{"compound": "4H-SiC", "space_group": "P63mc", "system": "Be on Si's site next to interstitial F, 4H polytype, charge 0, spin 1/2, on the hexagonal site of Si, about Cs symmetry, nucleus: Si with 4 C at 1.88 to 1.89 Å, 4.54 Å from the atom with the most spin", "method": "DD-PBE0 on HSE06 geometries", "remark": "the isotropic part lacks core polarization", "isotropic ²⁹Si hyperfine coupling a [MHz]": -8.18, "axial ²⁹Si hyperfine coupling b (A∥ = a + 2b) [MHz]": -1.74}
{"compound": "Si", "system": "Se substitutional paired with an Au substitutional (Se_{Si}–Au_{Si}), charge 0, spin 1/2, about Cs symmetry, nucleus: Si with 4 Si at 2.36 to 2.37 Å, 5.9 Å from the atom with the most spin, mean of 2 alike", "method": "PBEsol on HSE06 geometries", "remark": "not a gapped ground state in this method; sensitive to the k-mesh; the isotropic part lacks core polarization", "isotropic ²⁹Si hyperfine coupling a [MHz]": -27.7, "axial ²⁹Si hyperfine coupling b (A∥ = a + 2b) [MHz]": -3.49}